{"compound": "MgO", "system": "point defect C_i, in the q = +4 charge state", "method": "DFT (PBEsol)", "onsite force constant Φii of the carbon atom along any direction [eV/Å²]": 38.4}